Calculated properties

formula, system, theory, remark, change in adsorption energy relative to the clean surface (positive = weaker binding) [eV]
Ni(iPr-amd)2 adsorbed on Al/Ni-terminated NiAl(110) precovered with 4.9 C2H5 per nm², "1.64 nm² cell, iPr-amd: N,N'-diisopropylacetamidinate", r2SCAN+rVV10//rev-vdW-DF2, the same calculation in rev-vdW-DF2 missed its lab check on clean surfaces; it binds differently on the clean surface, 1.23
Ru(CH2CHCHCH2)(CO)3 on NH-precovered Ru(0001) (7.5 NH/nm²), 1.59 nm² of surface per periodic cell, optB88-vdW//rev-vdW-DF2, the same calculation in rev-vdW-DF2 missed its lab check on clean surfaces; a ligand is bound by another atom than usual; the layer has a lower arrangement that the search missed; it binds differently on the clean surface, 1.32
Ir(C2H4)2Cp adsorbed on Ir(111) precovered with 1.2 (Cp) per nm², 1.61 nm² cell, r2SCAN+rVV10//rev-vdW-DF2, the same calculation in rev-vdW-DF2 missed its lab check on clean surfaces; it binds differently on the clean surface, 0.33
HI on the (321) surface of molybdenum precovered with 5.4 iodine atoms per nm², 1.11 nm² of surface per periodic cell, r2SCAN+rVV10//rev-vdW-DF2, the same calculation in rev-vdW-DF2 missed its lab check on clean surfaces; it binds differently on the clean surface, 0.77